DFT results

Formula & Symmetry & Case & expt. & Method & Remark & Result \\
\hline
platinum dioxide & P6₃mc & +1% biaxial strain in the (0001) plane & - & DFT (LDA) & - & volume per atom 11.2 A^3/atom \\
Cu₂LiSbS₄ & I4̄2m & on the lattice of LiCu2BiS4 & - & DFT (r2SCAN) & - & calculated direct gap E_g,dir 0.258 eV \\
Sn₄Cu₃ & C2/m & +1.12% shear strain between [100] and [010] & - & PET-OMat-S (machine-learned potential) & without LO-TO splitting & ω_max(Γ) 170 cm^-1 \\
AuAgNb₁₀ & C2/m & - & - & DFT (r2SCAN) & - & lowest Γ-point phonon frequency excluding acoustic modes (imaginary reported as negative) 27.25 cm^-1 \\
GaIn₂N₃ & Imm2 & - & - & DFT (PBEsol) & doubtful: the gap is so narrow that the bands may be crossed or inverted & calculated direct gap E_g,dir 0.022 eV \\
K₄OBrI & I4mm & - & - & DD-RSH-CAM & - & calculated direct gap E_g,dir 4.447 eV \\
VTaGe4 & C2/m & at 5 GPa & - & DFT (PBEsol) & - & density of states within about 0.2 eV of the Fermi energy 0.337 states/eV per atom \\
AlGaSTe2 & Cc & - & - & DFT (r2SCAN) & - & effective mass of electrons 0.37 m0 \\
SnCaAg₂Cl₆ & R3 & - & - & DFT (PBEsol) & - & c33 43.58 GPa; c44 8.02 GPa; isotropic Poisson ratio (VRH) 0.423; longitudinal wave velocity of the polycrystalline aggregate 3.501 km s⁻¹; aggregate shear-wave velocity V_S 1.276 km s⁻¹; Debye temperature Θ_D from the average sound velocity 146.6 K \\
AuCoSr₂N & P4/mmm & - & - & DFT (PBEsol) & - & bulk elastic modulus 78 GPa \\
CrB-type NbB & Cmcm & +1.6% biaxial strain in the (001) plane, other dimensions held & - & hybrid DFT (HSE06) & - & density of states within about 0.2 eV of the Fermi energy 0.216 states/eV per atom; ⟨v_F⟩ 6.336 10⁵ m/s; elastic strain energy 12.09 meV/atom; average in-plane stress (σ_xx + σ_yy)/2 (tensile > 0) 10.24 GPa \\
Ge₂Zn₃O₅ & Cm & - & - & DFT (r2SCAN) & without LO-TO splitting & ω_max(Γ) 673 cm^-1 \\
ZrPbPtS6 & P3m1 & - & - & rVV10 & - & c44 8.92 GPa; isotropic Poisson ratio (VRH) 0.282 \\
InZnZr₂ & Cmmm & - & - & HSEsol+SOC & - & density of states within about 0.2 eV of the Fermi energy 0.564 states/eV per atom; ⟨v_F⟩ 4.007 10⁵ m/s \\
GaInSTe & P3̄m1 & - & - & BEEF-vdW & without LO-TO splitting & ω_max(Γ) 256 cm^-1 \\
Ga₇N₂P₄As & R3m & - & - & GFN1-xTB (tight binding) & - & volume per atom 20.1 A^3/atom \\
Ag₄S₃ & I4₁/amd & - & - & DFT (r2SCAN) & without LO-TO splitting & ω_max(Γ) 356 cm^-1 \\
AgPdPtSi & P4mm & - & - & PET-OMat-S (machine-learned potential) & - & E_form -0.39 eV atom⁻¹ \\
Li₃Fr₂IBr₄ & Cm & - & - & SOGGA & doubtful & hole conductivity effective mass (directional harmonic mean) 1.287 m0 \\
Ba2MgAlBO6 & R3m & - & - & DFT (r2SCAN) & - & E_form -2.93 eV atom⁻¹ \\
Zn₂K₃CsSe₄ & Cm & - & - & EV93 & - & relative permittivity ε_r (electronic contribution, averaged over directions) 3.978; direction-averaged n(0) 1.995 \\
Zn₂CdMgS₄ & R3m & -3.6% uniaxial strain along [11-20], other dimensions held & - & hybrid DFT (HSE06) & - & calculated direct gap E_g,dir 2.765 eV \\
MgTl2Se4 & P-42m & - & - & r²SCAN-L & - & E_form -0.54 eV atom⁻¹ \\
Si7Ge9 & P3m1 & +1.6% uniaxial strain along [0001] & - & DFT (PBEsol) & - & volume per atom 21.7 A^3/atom \\
wurtzite MgTe & P63mc & - & band gap = 3.49 eV (β, wurtzite, direct) & DFT (PBEsol) & - & calculated E_g 2.39 eV \\
trinickel silicide & Pm3̄m & - & - & GFN1-xTB (tight binding) & without LO-TO splitting & ω_max(Γ) 159 cm^-1 \\
Hf₃CO₂ & Immm & -1% biaxial strain in the (001) plane & - & CHGNet 0.3.0 (machine-learned potential) & without LO-TO splitting & ω_max(Γ) 598 cm^-1 \\
Zn₂Sn₄SeTe₅ & P3m1 & - & - & DFT (PBEsol) & - & density of states within about 0.4 eV of the Fermi energy 0.271 states/eV per atom \\
BSi2As & I-42d & -0.5% biaxial strain in the (100) plane & - & DFT (LDA) & without LO-TO splitting & ω_max(Γ) 760 cm^-1 \\
InTi₂LaC & P4/mmm & - & - & DFT (PBEsol) & - & lowest Γ-point phonon frequency excluding acoustic modes (imaginary reported as negative) -63.82 cm^-1 \\
Pb2AlNbO6 & Fm-3m & - & - & PBEsol0 & - & calculated direct gap E_g,dir 4.918 eV \\
Ge₃S₂SeTe₃ & R3 & - & - & r²SCAN+rVV10 & - & density of states within about 0.2 eV of the Fermi energy 0.422 states/eV per atom \\